{"formula": "NaLiRhF5", "sg": "C2/c, no. 15", "xc": "r²SCAN shifted to the HSE06 gap", "optical absorption edge at 1 μm⁻¹ (direct transitions only) [eV]": 4.23, "theoretical absorption onset energy minus bandgap [eV]": 0.54, "optical absorption edge at 10 μm⁻¹ (direct transitions only) [eV]": 4.31, "coefficient of direct absorption for 589 nm light [per μm]": 0.00, "ideal solar cell efficiency for a 0.5 μm thick absorber with direct absorption only [%]": 0.1}
{"formula": "Ba2Fe2O5", "sg": "C2/c, no. 15", "xc": "r²SCAN+U shifted to the HSE06 gap", "optical absorption edge at 1 μm⁻¹ (direct transitions only) [eV]": 4.44, "theoretical absorption onset energy minus bandgap [eV]": 0.07, "optical absorption edge at 10 μm⁻¹ (direct transitions only) [eV]": 4.53, "coefficient of direct absorption for 589 nm light [per μm]": 0.00, "ideal solar cell efficiency for a 0.5 μm thick absorber with direct absorption only [%]": 0.0}
{"formula": "Na2CdGeF8", "sg": "Cmmm, no. 65", "xc": "r²SCAN shifted to the HSE06 gap", "optical absorption edge at 1 μm⁻¹ (direct transitions only) [eV]": 7.12, "theoretical absorption onset energy minus bandgap [eV]": 0.80, "optical absorption edge at 10 μm⁻¹ (direct transitions only) [eV]": 7.86, "coefficient of direct absorption for 589 nm light [per μm]": 0.00, "ideal solar cell efficiency for a 0.5 μm thick absorber with direct absorption only [%]": 0.0}
{"formula": "BaSnGeO5", "sg": "C2/c, no. 15", "xc": "r²SCAN shifted to the HSE06 gap", "optical absorption edge at 1 μm⁻¹ (direct transitions only) [eV]": 4.48, "theoretical absorption onset energy minus bandgap [eV]": 0.42, "optical absorption edge at 10 μm⁻¹ (direct transitions only) [eV]": 5.27, "coefficient of direct absorption for 589 nm light [per μm]": 0.00, "ideal solar cell efficiency for a 0.5 μm thick absorber with direct absorption only [%]": 0.0}